Calculated properties

Ir2Co8CuNi [C2]
functional: PBEsol+DMFT
maximum long-time d-shell magnetic moment in the paramagnetic phase: 0.795 μB
largest equal-time local magnetic moment of any d shell: 1.633 μB
quasi-particle mass in units of the bare band mass: 1.998

CdCuMn2 [F-43m]
functional: PBEsol+DMFT
maximum long-time d-shell magnetic moment in the paramagnetic phase: 3.437 μB
largest equal-time local magnetic moment of any d shell: 3.590 μB